Calculated properties

## pristine Ru(0001), reaction HfCp(NMe2)3 → C11H22HfN3* + H* (by C-H scission; HfCp(NMe2)3 = (cyclopentadienyl)tris(dimethylamido)hafnium) at a full inhibitor layer of hexanethiol (bound by HexSH → C6H13S* + ½ H2; 5.7 per nm²), less one molecule per cell,, cell footprint 1.57 nm²
rev-vdW-DF2//r²SCAN+rVV10 results
remark: not checked against measurements; from a constrained structure, not a true saddle
TS energy relative to separated reactants: 4.68 eV
barrier height measured from the adsorbed state: 5.32 eV
change in transition-state energy on inhibition, inhibited minus uninhibited, most favourable site on each surface: 7.01 eV

## amorphous Al2O3 with 7.2 OH per nm², reaction [C5H7O2]* + HfCl4 → Cl* + [C5H7O2]HfCl3* at a full inhibitor layer of acetylacetone (enol) (bound by Hacac + OH* → C5H7O2* + H2O; 3.6 per nm²), 1.11 nm² cell
optB88-vdW//r²SCAN+rVV10 results
remark: not checked against measurements; an unconfirmed saddle; one patch of a glass that a learned potential made; the slab has a lower form
TS energy relative to separated reactants: -0.33 eV
barrier height measured from the adsorbed state: 1.37 eV

## amorphous SiO2 with 4.1 OH/nm², reaction [C4H10O3P]* + Mo(CO)6 → [C4H10O3P]Mo(CO)5* + CO at a full inhibitor layer of butylphosphonic acid (bound by BuPO3H2 + OH* → PC4H10O3* + H2O; 3.4 per nm²), less one molecule per cell,, cell footprint 1.45 nm²
ωB97M-V//r²SCAN+rVV10 results
remark: not checked against measurements; an unconfirmed saddle; one patch of a glass that a learned potential made; the slab has a lower form
TS energy relative to separated reactants: 0.41 eV
barrier height measured from the adsorbed state: 1.40 eV

## a-LaAlO3, reaction La-O + H2O → La-OH + H-O of one molecule with one La-O bond, one typical site: 2.48 Å bond, attacked La with 8 O neighbors, leaving O with 4 La neighbors, angles to the bond 94°, 98° and 147°
rev-vdW-DF2 on r²SCAN+rVV10 geometries results
remark: barely checked against measurements; a learned potential made the glass; other bonds change too; probably about 0.2 eV too low, to judge by coupled cluster on molecules; the search is unsure in glasses with a metal; the attacked bond doesn't fully break
ΔE‡ (relative to the separated gas molecule and glass): 0.10 eV
activation energy relative to the molecule's lowest-energy state next to the bond: 0.17 eV